Relaxed structures from a DFT study of interstitial Mn at the perfect 60° dislocation in Si (Fd-3m)

They can include metastable forms and reference structures, such as a clean host or a free molecule. Learned potentials proposed many of the starting structures, and made any amorphous part.

The defect in the perfect supercell (MnSi576, charge +2, net moment 5 μB), relaxed in r2SCAN:
577
Lattice="20.0042 -18.8602 0 20.0042 18.8602 0 0 0 15.3993" pbc="T T T"
Si 20.005 -16.499 0.001
Si 22.229 -15.716 0.001
Si 15.559 -13.354 0
Si 22.225 -13.359 0.001
Si 17.782 -12.571 0.001
Si 24.448 -12.575 0.001
Si 11.113 -10.213 0
Si 17.78 -10.214 0
Si 24.445 -10.218 0.001
Si 13.336 -9.429 0.001
Si 20.003 -9.43 0.001
Si 26.668 -9.434 0.002
Si 13.335 -7.072 0
Si 20.001 -7.073 0.001
Si 26.663 -7.078 0
Si 8.892 -6.286 0
Si 15.558 -6.287 0.001
Si 22.223 -6.287 0.001
Si 28.886 -6.292 0.008
Si 8.891 -3.929 0.001
Si 15.558 -3.93 0
Si 22.223 -3.93 0
Si 28.866 -3.936 0.003
Si 35.574 -3.939 0.017
Si 4.451 -3.142 0.001
Si 11.114 -3.144 0
Si 17.78 -3.144 0
Si 24.444 -3.141 0
Si 4.447 -0.786 0.001
Si 11.113 -0.787 0
Si 17.78 -0.787 0
Si 24.444 -0.785 0
Si 31.114 -0.756 0.003
Si 37.791 -0.78 0.005
Si 0.006 0.004 0.002
Si 6.67 -0.001 0
Si 13.336 -0.004 0
Si 20.002 -0.001 0
Si 26.665 0.005 0.002
Si 33.342 0.009 0.008
Si 6.667 2.356 0.001
Si 13.336 2.354 0.001
Si 20.004 2.356 0
Si 26.669 2.362 0.001
Si 33.341 2.368 0
Si 8.89 3.14 0.001
Si 15.559 3.137 0.001
Si 22.225 3.143 0
Si 28.89 3.148 0.001
Si 35.565 3.149 0.002
Si 8.888 5.497 0.001
Si 15.562 5.494 0.004
Si 22.227 5.5 0.001
Si 28.894 5.505 0
Si 11.111 6.279 0.002
Si 17.782 6.282 0
Si 24.449 6.288 0
Si 31.116 6.29 0.001
Si 11.109 8.636 0.005
Si 17.787 8.64 0.004
Si 24.451 8.645 0.001
Si 13.33 9.42 0.005
Si 20.008 9.427 0
Si 26.673 9.431 0
Si 13.348 11.78 0.017
Si 20.009 11.784 0.004
Si 26.674 11.788 0
Si 15.565 12.568 0.011
Si 22.231 12.573 0
Si 22.233 14.93 0.004
Si 17.788 15.725 0.005
Si 31.069 -3.109 0.075
Si 18.895 -15.713 1.926
Si 18.893 -13.357 1.925
Si 25.558 -13.361 1.926
Si 14.447 -12.57 1.926
Si 21.115 -12.573 1.926
Si 14.447 -10.213 1.925
Si 21.113 -10.216 1.925
Si 27.779 -10.221 1.926
Si 10.002 -9.429 1.925
Si 16.67 -9.429 1.925
Si 23.336 -9.431 1.926
Si 10.002 -7.071 1.925
Si 16.669 -7.072 1.925
Si 23.334 -7.074 1.925
Si 30.001 -7.08 1.928
Si 12.225 -6.287 1.925
Si 18.891 -6.287 1.926
Si 25.556 -6.288 1.927
Si 32.221 -6.292 1.932
Si 5.559 -3.93 1.926
Si 12.225 -3.93 1.925
Si 18.891 -3.93 1.925
Si 25.551 -3.931 1.926
Si 32.239 -3.937 1.943
Si 7.781 -3.143 1.925
Si 14.447 -3.145 1.925
Si 21.113 -3.143 1.925
Si 27.77 -3.137 1.934
Si 34.453 -3.134 1.932
Si 1.115 -0.784 1.926
Si 7.78 -0.787 1.925
Si 14.447 -0.788 1.925
Si 21.113 -0.786 1.925
Si 27.777 -0.781 1.926
Si 34.456 -0.779 1.928
Si 3.337 0.001 1.926
Si 10.003 -0.002 1.925
Si 16.669 -0.003 1.926
Si 23.334 0.002 1.925
Si 29.996 0.011 1.934
Si 36.678 0.007 1.928
Si 3.334 2.358 1.926
Si 10.001 2.355 1.926
Si 16.671 2.354 1.926
Si 23.336 2.358 1.925
Si 30.004 2.368 1.926
Si 36.676 2.364 1.926
Si 5.557 3.142 1.926
Si 12.224 3.138 1.926
Si 18.892 3.141 1.925
Si 25.557 3.146 1.926
Si 32.228 3.148 1.927
Si 12.224 5.495 1.927
Si 18.895 5.498 1.926
Si 25.56 5.503 1.925
Si 32.229 5.506 1.925
Si 7.777 6.283 1.926
Si 14.446 6.28 1.926
Si 21.116 6.285 1.925
Si 27.782 6.289 1.925
Si 14.45 8.638 1.928
Si 21.119 8.642 1.926
Si 27.784 8.646 1.925
Si 9.997 9.423 1.928
Si 16.672 9.424 1.927
Si 23.34 9.43 1.925
Si 16.679 11.78 1.934
Si 23.341 11.787 1.926
Si 18.898 12.573 1.927
Si 25.563 12.574 1.925
Si 18.899 14.93 1.928
Si 21.12 15.719 1.926
Si 11.114 -10.213 3.85
Si 28.888 -6.289 3.85
Si 8.892 -3.929 3.85
Si 15.558 -3.93 3.85
Si 4.448 -3.142 3.85
Si 11.114 -3.144 3.85
Si 24.442 -3.141 3.85
Si 31.105 -3.135 3.849
Si 4.447 -0.786 3.85
Si 11.113 -0.787 3.85
Si 17.78 -0.788 3.85
Si 37.791 -0.783 3.85
Si 0.004 0.003 3.85
Si 6.67 -0.001 3.85
Si 13.336 -0.003 3.85
Si 33.339 0.008 3.85
Si 13.336 2.354 3.85
Si 20.003 2.356 3.85
Si 15.558 3.139 3.85
Si 8.888 5.497 3.85
Si 22.227 5.5 3.85
Si 11.111 6.28 3.85
Si 17.782 6.282 3.85
Si 11.112 8.637 3.85
Si 17.786 8.638 3.85
Si 24.451 8.645 3.85
Si 13.334 9.422 3.849
Si 20.006 9.428 3.85
Si 26.673 9.431 3.85
Si 20.01 11.785 3.85
Si 26.674 11.788 3.85
Si 22.231 12.574 3.85
Si 17.787 15.721 3.849
Si 20.006 -16.5 3.85
Si 22.228 -15.716 3.85
Si 15.559 -13.355 3.85
Si 22.226 -13.359 3.85
Si 17.782 -12.571 3.85
Si 24.448 -12.575 3.85
Si 17.78 -10.214 3.85
Si 24.446 -10.218 3.85
Si 13.336 -9.429 3.85
Si 20.003 -9.43 3.85
Si 26.668 -9.433 3.85
Si 13.336 -7.072 3.85
Si 20.002 -7.073 3.85
Si 26.666 -7.076 3.85
Si 8.891 -6.286 3.85
Si 15.558 -6.287 3.85
Si 22.224 -6.287 3.85
Si 22.221 -3.931 3.85
Si 28.888 -3.932 3.85
Si 35.572 -3.932 3.85
Si 17.78 -3.145 3.85
Si 24.444 -0.785 3.85
Si 31.118 -0.778 3.85
Si 20.002 -0.001 3.85
Si 26.665 0.005 3.85
Si 6.667 2.356 3.85
Si 26.669 2.362 3.85
Si 33.341 2.365 3.85
Si 8.89 3.14 3.85
Si 22.225 3.143 3.85
Si 28.89 3.15 3.85
Si 35.564 3.148 3.85
Si 15.56 5.497 3.85
Si 28.894 5.507 3.85
Si 24.449 6.288 3.85
Si 31.117 6.289 3.85
Si 13.34 11.779 3.85
Si 15.559 12.572 3.85
Si 22.23 14.93 3.85
Si 18.895 -15.713 5.774
Si 18.893 -13.357 5.775
Si 25.558 -13.361 5.775
Si 14.447 -12.571 5.775
Si 21.116 -12.573 5.775
Si 14.447 -10.213 5.775
Si 21.113 -10.216 5.775
Si 27.779 -10.221 5.774
Si 10.002 -9.429 5.775
Si 16.67 -9.429 5.775
Si 23.336 -9.431 5.775
Si 10.002 -7.072 5.775
Si 16.669 -7.072 5.775
Si 23.334 -7.074 5.775
Si 30.001 -7.08 5.771
Si 12.225 -6.287 5.775
Si 18.891 -6.287 5.775
Si 25.556 -6.287 5.774
Si 32.221 -6.292 5.769
Si 5.559 -3.929 5.774
Si 12.225 -3.93 5.775
Si 18.891 -3.93 5.775
Si 25.551 -3.931 5.775
Si 32.239 -3.937 5.755
Si 7.782 -3.143 5.775
Si 14.447 -3.145 5.775
Si 21.113 -3.143 5.775
Si 27.77 -3.138 5.767
Si 34.454 -3.134 5.769
Si 1.115 -0.784 5.774
Si 7.78 -0.786 5.775
Si 14.447 -0.788 5.775
Si 21.113 -0.787 5.775
Si 27.777 -0.781 5.775
Si 34.456 -0.779 5.771
Si 3.337 0.001 5.774
Si 10.003 -0.002 5.775
Si 16.669 -0.003 5.775
Si 23.334 0.001 5.775
Si 29.996 0.011 5.768
Si 36.678 0.007 5.772
Si 3.334 2.358 5.775
Si 10.001 2.355 5.775
Si 16.67 2.354 5.774
Si 23.336 2.358 5.775
Si 30.004 2.368 5.774
Si 36.676 2.363 5.774
Si 5.557 3.142 5.775
Si 12.224 3.138 5.774
Si 18.892 3.141 5.775
Si 25.557 3.146 5.775
Si 32.228 3.148 5.774
Si 12.224 5.495 5.774
Si 18.895 5.498 5.774
Si 25.56 5.503 5.775
Si 32.229 5.506 5.775
Si 7.777 6.283 5.774
Si 14.446 6.28 5.775
Si 21.116 6.285 5.775
Si 27.782 6.289 5.775
Si 14.45 8.638 5.771
Si 21.119 8.642 5.773
Si 27.784 8.646 5.775
Si 9.997 9.423 5.772
Si 16.672 9.424 5.773
Si 23.34 9.43 5.774
Si 16.68 11.78 5.766
Si 23.341 11.787 5.774
Si 18.898 12.573 5.773
Si 25.563 12.574 5.775
Si 18.898 14.929 5.771
Si 21.12 15.719 5.775
Si 31.07 -3.11 7.624
Si 20.005 -16.499 7.699
Si 22.229 -15.716 7.7
Si 15.559 -13.354 7.7
Si 22.225 -13.359 7.7
Si 17.782 -12.571 7.699
Si 24.448 -12.575 7.699
Si 11.113 -10.213 7.7
Si 17.78 -10.214 7.7
Si 24.445 -10.218 7.7
Si 13.336 -9.429 7.7
Si 20.003 -9.43 7.7
Si 26.668 -9.434 7.698
Si 13.335 -7.072 7.7
Si 20.001 -7.073 7.7
Si 26.663 -7.077 7.7
Si 8.892 -6.286 7.7
Si 15.558 -6.287 7.7
Si 22.223 -6.287 7.7
Si 28.887 -6.291 7.692
Si 8.892 -3.929 7.7
Si 15.558 -3.93 7.7
Si 22.222 -3.93 7.7
Si 28.866 -3.936 7.697
Si 35.574 -3.94 7.684
Si 4.451 -3.142 7.699
Si 11.114 -3.144 7.7
Si 17.78 -3.145 7.7
Si 24.444 -3.141 7.7
Si 4.447 -0.786 7.699
Si 11.113 -0.787 7.7
Si 17.78 -0.788 7.7
Si 24.444 -0.785 7.7
Si 31.114 -0.757 7.697
Si 37.791 -0.78 7.695
Si 0.006 0.004 7.698
Si 6.67 -0.001 7.7
Si 13.336 -0.004 7.7
Si 20.002 -0.001 7.7
Si 26.665 0.005 7.699
Si 33.342 0.009 7.692
Si 6.667 2.356 7.699
Si 13.336 2.353 7.699
Si 20.004 2.356 7.7
Si 26.669 2.362 7.7
Si 33.341 2.368 7.7
Si 8.89 3.14 7.699
Si 15.559 3.136 7.699
Si 22.225 3.143 7.7
Si 28.89 3.148 7.7
Si 35.565 3.149 7.698
Si 8.888 5.497 7.699
Si 15.562 5.493 7.695
Si 22.227 5.5 7.699
Si 28.894 5.505 7.7
Si 11.111 6.278 7.698
Si 17.782 6.282 7.7
Si 24.449 6.288 7.7
Si 31.116 6.29 7.7
Si 11.109 8.636 7.695
Si 17.787 8.64 7.696
Si 24.451 8.645 7.699
Si 13.33 9.42 7.694
Si 20.009 9.427 7.699
Si 26.673 9.431 7.7
Si 13.349 11.779 7.684
Si 20.009 11.783 7.696
Si 26.674 11.788 7.699
Si 15.566 12.567 7.688
Si 22.231 12.573 7.7
Si 22.234 14.93 7.695
Si 17.788 15.725 7.694
Si 32.18 -3.895 9.542
Si 18.895 -15.714 9.624
Si 18.892 -13.356 9.624
Si 25.558 -13.36 9.624
Si 14.447 -12.57 9.624
Si 21.115 -12.573 9.624
Si 14.447 -10.213 9.625
Si 21.113 -10.216 9.625
Si 27.776 -10.22 9.624
Si 10.002 -9.428 9.625
Si 16.67 -9.429 9.625
Si 23.335 -9.432 9.624
Si 10.002 -7.071 9.625
Si 16.668 -7.072 9.625
Si 23.331 -7.075 9.625
Si 29.983 -7.081 9.627
Si 12.225 -6.287 9.625
Si 18.891 -6.287 9.625
Si 25.553 -6.287 9.624
Si 32.21 -6.309 9.598
Si 5.559 -3.93 9.624
Si 12.224 -3.93 9.625
Si 18.89 -3.93 9.625
Si 25.551 -3.931 9.626
Si 7.781 -3.144 9.625
Si 14.447 -3.145 9.625
Si 21.112 -3.143 9.625
Si 27.772 -3.135 9.624
Si 34.466 -3.119 9.598
Si 1.115 -0.782 9.622
Si 7.78 -0.787 9.624
Si 14.447 -0.788 9.625
Si 21.112 -0.787 9.625
Si 27.774 -0.779 9.625
Si 34.45 -0.761 9.627
Si 3.339 0.002 9.624
Si 10.003 -0.003 9.625
Si 16.669 -0.003 9.625
Si 23.334 0.002 9.625
Si 29.994 0.008 9.624
Si 36.682 0.007 9.618
Si 3.335 2.359 9.624
Si 10.001 2.355 9.624
Si 16.671 2.354 9.624
Si 23.336 2.358 9.625
Si 30.004 2.367 9.626
Si 36.674 2.366 9.624
Si 5.558 3.143 9.624
Si 12.224 3.136 9.624
Si 18.892 3.14 9.625
Si 25.557 3.146 9.624
Si 32.227 3.15 9.624
Si 12.223 5.494 9.622
Si 18.895 5.497 9.624
Si 25.56 5.503 9.625
Si 32.228 5.508 9.625
Si 7.778 6.283 9.624
Si 14.448 6.268 9.623
Si 21.117 6.284 9.624
Si 27.782 6.29 9.625
Si 14.46 8.627 9.603
Si 21.12 8.641 9.623
Si 27.784 8.647 9.625
Si 9.998 9.42 9.618
Si 16.678 9.42 9.626
Si 23.341 9.43 9.624
Si 16.679 11.78 9.605
Si 23.342 11.786 9.624
Si 18.904 12.569 9.626
Si 25.564 12.574 9.624
Si 18.912 14.924 9.603
Si 21.132 15.721 9.623
Si 20.006 -16.495 11.55
Si 22.23 -15.715 11.55
Si 15.559 -13.353 11.55
Si 22.225 -13.358 11.55
Si 17.782 -12.571 11.55
Si 24.449 -12.575 11.55
Si 11.113 -10.212 11.55
Si 17.78 -10.214 11.55
Si 24.444 -10.218 11.55
Si 13.336 -9.429 11.55
Si 20.003 -9.43 11.55
Si 26.667 -9.435 11.55
Si 13.335 -7.072 11.55
Si 20 -7.073 11.55
Si 8.892 -6.286 11.55
Si 15.558 -6.287 11.55
Si 22.223 -6.287 11.55
Mn 33.34 -4.719 11.549
Si 8.891 -3.929 11.55
Si 15.557 -3.93 11.55
Si 22.221 -3.93 11.549
Si 35.659 -3.895 11.549
Si 4.45 -3.143 11.55
Si 11.114 -3.144 11.55
Si 17.78 -3.145 11.55
Si 24.442 -3.141 11.549
Si 31.084 -3.12 11.549
Si 4.447 -0.786 11.55
Si 11.113 -0.787 11.55
Si 17.78 -0.788 11.55
Si 24.443 -0.785 11.55
Si 0.014 0.009 11.55
Si 6.67 -0.001 11.55
Si 13.336 -0.003 11.55
Si 20.002 -0.001 11.55
Si 26.663 0.006 11.55
Si 6.666 2.356 11.55
Si 13.336 2.354 11.55
Si 20.004 2.356 11.55
Si 26.668 2.363 11.55
Si 8.89 3.138 11.55
Si 15.559 3.137 11.55
Si 22.225 3.143 11.55
Si 28.89 3.15 11.549
Si 35.565 3.15 11.55
Si 8.884 5.495 11.55
Si 15.562 5.494 11.55
Si 22.227 5.5 11.549
Si 28.894 5.507 11.549
Si 11.11 6.269 11.55
Si 17.784 6.28 11.549
Si 24.449 6.288 11.55
Si 31.116 6.291 11.55
Si 17.789 8.637 11.549
Si 24.451 8.644 11.549
Si 13.336 9.331 11.548
Si 20.01 9.425 11.549
Si 26.673 9.431 11.55
Si 20.012 11.782 11.549
Si 26.674 11.788 11.55
Si 15.59 12.551 11.55
Si 22.233 12.573 11.549
Si 22.233 14.929 11.55
Si 17.873 15.749 11.548
Si 26.656 -7.079 11.55
Si 28.878 -6.292 11.55
Si 28.872 -3.939 11.55
Si 31.119 -0.762 11.55
Si 37.791 -0.758 11.55
Si 33.339 0.017 11.55
Si 33.34 2.375 11.55
Si 11.089 8.628 11.55
Si 13.335 11.683 11.55
Si 18.896 -15.714 13.476
Si 18.892 -13.356 13.475
Si 25.558 -13.361 13.475
Si 14.447 -12.57 13.475
Si 21.115 -12.573 13.475
Si 14.447 -10.213 13.475
Si 21.112 -10.216 13.475
Si 27.776 -10.22 13.475
Si 10.002 -9.428 13.475
Si 16.67 -9.429 13.475
Si 23.335 -9.432 13.475
Si 10.002 -7.071 13.475
Si 16.668 -7.072 13.475
Si 23.331 -7.075 13.475
Si 29.983 -7.08 13.473
Si 12.225 -6.287 13.475
Si 18.891 -6.287 13.475
Si 25.553 -6.287 13.476
Si 32.211 -6.31 13.501
Si 5.559 -3.93 13.475
Si 12.224 -3.93 13.475
Si 18.89 -3.93 13.475
Si 25.551 -3.931 13.473
Si 7.782 -3.144 13.475
Si 14.447 -3.145 13.475
Si 21.112 -3.143 13.475
Si 27.771 -3.135 13.476
Si 34.466 -3.12 13.501
Si 1.115 -0.782 13.477
Si 7.78 -0.787 13.475
Si 14.447 -0.788 13.475
Si 21.113 -0.786 13.475
Si 27.774 -0.779 13.475
Si 34.451 -0.762 13.472
Si 3.339 0.002 13.475
Si 10.003 -0.003 13.475
Si 16.669 -0.003 13.475
Si 23.334 0.002 13.475
Si 29.994 0.009 13.476
Si 36.681 0.008 13.481
Si 3.334 2.359 13.475
Si 10.001 2.355 13.475
Si 16.671 2.354 13.475
Si 23.336 2.359 13.475
Si 30.004 2.368 13.473
Si 36.675 2.366 13.475
Si 5.558 3.142 13.475
Si 12.224 3.136 13.475
Si 18.892 3.14 13.475
Si 25.557 3.146 13.475
Si 32.226 3.151 13.476
Si 12.223 5.494 13.477
Si 18.895 5.498 13.475
Si 25.56 5.503 13.475
Si 32.228 5.508 13.475
Si 7.778 6.282 13.476
Si 14.448 6.269 13.477
Si 21.116 6.285 13.475
Si 27.782 6.29 13.475
Si 14.46 8.628 13.495
Si 21.119 8.642 13.475
Si 27.784 8.647 13.475
Si 9.997 9.42 13.482
Si 16.677 9.42 13.473
Si 23.341 9.43 13.475
Si 16.679 11.78 13.494
Si 23.341 11.786 13.475
Si 18.904 12.569 13.473
Si 25.563 12.574 13.475
Si 18.91 14.924 13.495
Si 21.131 15.721 13.477
Si 32.18 -3.895 13.557
